Calculated properties

At the HSE06 level, H1 S1 Tb1 in P-6m2, hexagonal (remark: 4f levels left out) shows a calculated smallest valence-to-conduction band separation at the same k-point of 3.04 eV.
According to r²SCAN, As2 Cu1 Na5 in P63/mmc, hexagonal has a VB1–VB2 splitting of 0.00 eV.